With r²SCAN+rVV10, we obtain for LiNb2S4 (Pnnm) a shear modulus of 45 GPa and a Young's modulus of 110 GPa.